According to PBEsol, the band of the Si-O stretch of OH bonded to Si (mixed with the motion of the slab's own bonds; 2 modes per cell) at the reacting site before the step O-HfI3* + NH3 → O-HfI2(NH2)* + HI (earlier: HfI4 binds at O-H and loses I as HI) on α-cristobalite SiO2(101) with 4.9 single silanols per nm² (1.6 nm² cell) (remark: not checked against measurements; rough, from few k-points) has an infrared intensity (per cell, summed over both in-plane directions) of 210 km/mol.

According to rev-vdW-DF2, the band of the umbrella of CH3 bonded to O (one mode per cell) at the reacting site before the step OMe* + H* → MeOH (earlier: MeOH dissociates at a bond to H) on pristine Mo(110) (1.1 nm² cell) (remark: not checked against measurements) has an infrared intensity (per cell, field normal to the surface) of 3.0 km/mol.

At the r²SCAN+rVV10 level, the band of the bend of OH bonded to two Hf (the 4th highest in wavenumber of 5 such; one mode per cell) at the reacting site before the step O-H* + RuCp2 → O-Ru(C5H5)* + CpH on hydroxylated (-111) face of monoclinic-phase HfO2 with singly coordinated OH at 2.3 nm⁻² and bridging OH at 2.3 nm⁻² (1.3 nm² cell) (remark: not checked against measurements) shows an infrared intensity (per cell, field normal to the surface) of 66 km/mol.

At the PBEsol level, the band of the bend of CH bonded to two C and Ru (mixed with the C-C stretch of CH bonded to two C and Ru; the 2nd highest in wavenumber of 7 such; 2 modes per cell) at the reacting site after the step RuCp2 → Ru(C5H5)* + C5H5* on Ru(0001), with a quarter layer of O in hcp hollows (2×2) (1.0 nm² cell) (remark: not checked against measurements; the product may have lower forms) shows an infrared intensity (per cell, field normal to the surface) of 0.0 km/mol.

At the PBEsol level, the band of the O-H stretch of OH bonded to two Zn (one mode per cell) at the reacting site before the step O-H* + TiCl4 → O-TiCl3* + HCl on a-InGaZnO4 (6.9 OH/nm²) (1.2 nm² cell) (remark: not checked against measurements; one small patch, and a learned potential made the glass; rough, from few k-points) shows an infrared intensity (per cell, summed over both in-plane directions) of 98 km/mol.

At the rev-vdW-DF2 level, the band of the antisymmetric Si-C stretch of C bonded to four Si (mixed with the rock of SiH3 bonded to C; one mode per cell) at the reacting site after the step SiH4(g) → SiH3* + H* (at the two atoms of one dimer (bare Si and bare C)) on bare Si(001)-2×1 (2.4 nm² cell) (remark: not checked against measurements; another conformer than in r2SCAN+rVV10; the product may have lower forms) shows an infrared intensity (per cell, field normal to the surface) of 0.0 km/mol.

According to r²SCAN+rVV10, the band of the C-H stretch of CH3 bonded to N (the 3rd highest in wavenumber of 3 such; one mode per cell) at the reacting site after the step SiMe3(NMe2) → SiMe3* + NMe2* on hexagonal-phase La2O3(0001), bare (1.2 nm² cell) (remark: not checked against measurements; the product may have lower forms) has an infrared intensity (per cell, field normal to the surface) of 8.1 km/mol.

At the rev-vdW-DF2 level, the band of the C-C stretch of CH3 bonded to C (mixed with the Si-N stretch of NH bonded to Hf and Si; N-C stretch of CH2 bonded to C and N; the lower in wavenumber of 2 such; one mode per cell) at the reacting site before the step N-Hf(NH2)(NEtMe)2* + NH3 → N-Hf(NH2)2(NEtMe)* + HNEtMe (earlier: Hf(NEtMe)4 binds at N-H and loses NEtMe as HNEtMe, then NH3 replaces the grafted group's NEtMe with NH2, releasing HNEtMe) on NH2/NH-terminated β-Si3N4(0001) (6.0 NH2 nm⁻², 6.0 NH nm⁻²) (1.5 nm² cell) (remark: not checked against measurements) shows an infrared intensity (per cell, field normal to the surface) of 82 km/mol.

At the PBEsol level, the band of the Ge-S stretch of SH bonded to Ge (2 modes per cell) at the reacting site after the step S-H* + Hf(NMe2)4 → S-Hf(NMe2)3* + HNMe2 on (SH + H)/Ge(100)-(2×1) with one pair on every dimer and all pairs oriented alike along the row (1.3 nm² cell) (remark: not checked against measurements; the product may have lower forms) shows an infrared intensity (per cell, field normal to the surface) of 2.3 km/mol.

At the PBEsol level, the band of the symmetric C-H stretch of CH2 bonded to C and Ir (one mode per cell) at the reacting site after the step Ru(EtCp)2 → C14H17Ru* + H* (Ru(EtCp)2 dissociates at a C-H bond of an ethyl's CH3) on pristine Ir(111) (1.0 nm² cell) (remark: not checked against measurements; the product may have lower forms) shows an infrared intensity (per cell, field normal to the surface) of 0.1 km/mol.

At the r²SCAN+rVV10 level, the band of the bend of GeH bonded to Ge and two Si (2 modes per cell) at the reacting site before the step O-H* + MoO2Cl2 → O-MoO2Cl* + HCl on Si0.5Ge0.5(100) with OH at each dimer's Si site and H at its Ge site, arranged on alternate sides of the dimer row (1.2 nm² cell) (remark: not checked against measurements; one random arrangement of the alloy) shows an infrared intensity (per cell, field normal to the surface) of 0.7 km/mol.

At the PBEsol level, the band of the bend of CH bonded to three C (mixed with the motion of the slab's own bonds; 10 modes per cell) at the reacting site before the step C-H* + Hf(NMe2)4 → C-Hf(NMe2)3* + HNMe2 on diamond(111) with each topmost C atom bonded to one H atom (0.9 nm² cell) (remark: not checked against measurements; rough, from few k-points) shows an infrared intensity (per cell, summed over both in-plane directions) of 3.0 km/mol.